DFT results

| formula | symmetry | system | functional | remark | result |
|---|---|---|---|---|---|
| WMoTe4 | Pm | neutral W-on-Te antisite (site 6 of 8), 24-atom cell, from the pure elements | PET-OMAD-S (machine-learned potential) | doubtful: it includes the strain energy of another functional's geometry | defect formation energy 4.01 eV |
| InGaTe2 | R-3m | Pb substituting for In, 1 in 7 | DFT (PBEsol) | - | DOS near E<sub>F</sub> (about ±0.4 eV) 0.384 states/eV per atom |
| Ti2GeSi3 | P2/c | (001) surface, 6.4 Å film | PET-OMat-S (machine-learned potential) | - | surface energy γ 1.60 J m-2 |
| CaBi2O6 | Pmn21 | - | AM05 | - | CBM effective mass 1.01 m₀ |